Simulation summary

Ta3NbN4O4 [P1] was studied in r²SCAN, where its calculated band-gap energy equals 2.4 eV.
AlIn<sub>2</sub>Sb<sub>3</sub> [P3m1, No. 156] was studied in LDA, where its unit-cell parameter a equals 4.479 Å and its c equals 10.94 Å.
Within rev-vdW-DF2, the (001) face of rocksalt NTi (10.6 Å slab) (remark: doubtful: it includes the strain energy of another functional's geometry) is found to have a surface energy γ of 1.7 J m-2.
Within optB88-vdW, a Sn atom occupying a Sb lattice site (Sn<sub>Sb</sub>) in tetragonal Mn<sub>2</sub>Sb (substitution level 1/8) (remark: not the ground state) is found to have an average DOS within approximately ±0.4 eV of the Fermi level of 0.890 states/eV per atom, a spin polarisation in the vicinity of the Fermi level of -25.30 %, a net μ<sub>spin</sub> per cell of 54.12 Bohr magnetons and a maximum site-projected spin moment of 3.655 Bohr magnetons.
When GaN (P63mc) is measured, the ionisation energy is 7.5 eV (p-type; sum of electron affinity and band gap). The (110) face of zincblende GaN [F-43m, No. 216] (6.4 Å slab) was studied in LDA, where its ionization potential (IP) equals 6.1 eV.
A neutral As vacancy in Ga2AsBi [P-4m2] (32-atom cell) was studied in GGA-PBE, where its mean outward relaxation of the nearest neighbours around the defect equals -0.620 Å and its maximum displacement of a host atom from its unrelaxed position equals 0.702 Å.
As<sub>2</sub>Be<sub>2</sub>Ca [P-3m1, No. 164] was studied in SCAN, where its calculated minimum direct band gap equals 1.710 eV.
Within GGA-PBEsol, a Pb atom occupying a Ga lattice site (Pb<sub>Ga</sub>) (site 1 of 2) in GaIn<sub>2</sub>P<sub>3</sub> [P3m1, No. 156] (substitution level 1/6) is found to have a unit-cell parameter a of 4.094 Å, a c of 19.94 Å, a mean distance between the dopant and its 4 nearest neighbours of 2.694 Å and a volume change per atom of 2.425 %.
Within GGA-PBE, Mo<sub>3</sub>Ni<sub>2</sub> [C2/m, No. 12] is found to have a mean atomic volume of 14 Å3/atom.
The (010) surface of Ga4Al2Sb3As3 [Cm] (12.5 Å film) was studied in PET-OMAD-S+D3(BJ) (machine-learned potential), where its surface energy γ equals 0.8 J m-2.
Within GGA-PBEsol, the (001) surface of rock-salt YN [Fm-3m] (4.9 Å film) is found to have a surface energy γ of 1.1 J m-2.
Neutral Sb on the Te site (Sb<sub>Te</sub>) (site 5 of 6) in a sheet of BiSb<sub>3</sub>Te<sub>6</sub> (simulation box of 20 atoms) was studied in AM05 (remark: doubtful), where its workfunction equals 4.8 eV.
As measured, Zr (β (bcc), Im-3m) has a vacancy formation energy of 1.75 eV. A neutral Zr vacancy (V<sub>Zr</sub>) in hexagonal close-packed Zr (36 atoms per supercell, pure elements as reference) was studied in PET-MAD-S 1.6 (machine-learned potential), where its energy of formation equals 2.1 eV.
Within GGA-PBE, a neutral Mg monovacancy (V<sub>Mg</sub>) in MgO<sub>3</sub>Zn<sub>2</sub> [P3m1, No. 156] (+0.75% biaxial strain in the (0001) plane (cubic {111}), 24-atom supercell) is found to have a mean outward relaxation of the nearest neighbours around the defect of 0.233 Å and a maximum displacement of a host atom from its unrelaxed position of 0.247 Å.
Au<sub>2</sub>Cu [P-3m1, No. 164] was studied in r²SCAN, where its average DOS within approximately ±0.2 eV of the Fermi level equals 0.274 states/eV per atom and its average v<sub>F</sub> equals 12.04 10⁵ m/s.
The (100) face of Cd<sub>2</sub>S<sub>2</sub>SeZn [Imm2, No. 44] (8.1 Å slab) was studied in WC, where its calculated band-gap energy equals 2.0 eV.
Within r²SCAN, AuCuSn<sub>2</sub> [P312, No. 149] is found to have a mean atomic volume of 21 Å3/atom.
Within GGA-PBE, the (010) face of NbO<sub>4</sub>W [Cmmm, No. 65] (7.0 Å slab) is found to have an average DOS within approximately ±0.2 eV of the Fermi level of 0.519 states/eV per atom.
The (100) face of RuSe<sub>2</sub> [Pnnm, No. 58] (7.4 Å slab) was studied in GGA-PBE, where its workfunction equals 4.8 eV.
Within vdW-DF-C09, the (001) face of AuNi [C2/m, No. 12] (4.3 Å slab) is found to have a workfunction of 5.2 eV.
AgAs<sub>2</sub>CeZn [P3m1, No. 156] was studied in GGA-PBE, where its net spin moment equals 0.2 Bohr magnetons per atom.
CuP<sub>4</sub>Sn<sub>2</sub>Tl [C2, No. 5] was studied in LAK, where its calculated band-gap energy equals 0.5 eV.
Experiment gives O2Zr (phase not stated) an electron affinity of 2.07 eV. The (010) face of monoclinic O<sub>2</sub>Zr [P2<sub>1</sub>/c, No. 14] (10.5 Å slab) was studied in HSE06@PBE, where its conduction band minimum below the vacuum level equals 1.3 eV.
Within PBEsol+D3(BJ), beta-tin-type InSb is found to have an average DOS within approximately ±0.2 eV of the Fermi level of 0.407 states/eV per atom and an average v<sub>F</sub> of 12.07 10⁵ m/s.
GaAl2 [C2/c] was studied in MS2, where its average DOS within approximately ±0.2 eV of the Fermi level equals 0.376 states/eV per atom.
Within MS2, a sheet of HfSeTe [P3m1, No. 156] (number of layers: 1) is found to have a workfunction of 4.9 eV.
The (11-20) face of MoN<sub>2</sub>Zr [P-6m2, No. 187] (7.4 Å slab) was studied in GGA-PBEsol, where its nearest-neighbor distance averaged over all atoms equals 2.098 Å, its slab thickness d between the centres of the outermost atoms equals 6.093 Å and its shortest interatomic distance equals 1.982 Å.
Within GGA-PBE, a W atom occupying a Nb lattice site (W<sub>Nb</sub>) in Ga<sub>4</sub>HfNb [Pmmm, No. 47] (substitution level 1/6) is found to have a unit-cell parameter a of 2.913 Å, a unit-cell parameter b of 4.066 Å, a c of 8.760 Å, a mean distance between the dopant and its 14 nearest neighbours of 2.954 Å and a volume change per atom of -0.366 %.
Within SCAN, P substituting for N (site 3 of 3) in Ti6CN5 [P2/m] (20% P) is found to have an average DOS within approximately ±0.4 eV of the Fermi level of 0.403 states/eV per atom.
The (11-20) face of BInNSb [R3m, No. 160] (9.0 Å slab) was studied in GGA-PBE (remark: doubtful: it includes the strain energy of another functional's geometry), where its surface energy γ equals 0.4 J m-2.
A neutral Sb interstitial (Sb<sub>i</sub>) in NiAs-type PtSb [P6<sub>3</sub>/mmc, No. 194] (32-atom cell, Sb-rich growth conditions) was studied in PET-MAD-S 1.6 (machine-learned potential), where its energy of formation equals 3.3 eV.
CLiNaO<sub>3</sub> [C2/m, No. 12] was studied in r²SCAN, where its enthalpy of formation equals -1.9 eV per atom.